First-principles data

* alpha-Ga2O3 [R-3c], Fe on Ga's site, neutral, 5 unpaired electrons: DFT (PBEsol) on-site force constant of Fe along the softest direction 12.6 eV/Å², middle eigenvalue of the on-site force-constant matrix of Fe 16.7 eV/Å², on-site IFC of Fe (stiffest axis) 16.7 eV/Å²
* cubic diamond (C), point defect Fe_C, uncharged: HSE06 hybrid DFT (remark: from a small supercell, whose images affect the defect strongly) isotropic on-site force constant of Fe 46.5 eV/Å²
* ZnInGaO4 [R3m], interstitial Fe, ordered model, charge +3, 5 unpaired electrons: r2SCAN meta-GGA on-site force constant of Fe along the softest direction 11.5 eV/Å², middle eigenvalue of the on-site force-constant matrix of Fe 14.5 eV/Å², on-site IFC of Fe (stiffest axis) 14.7 eV/Å²
* c-AsB, point defect Fe_B, defect charge of +1: HSE06 hybrid DFT (remark: from a small supercell, whose images affect the defect strongly) isotropic on-site force constant of Fe 21.1 eV/Å²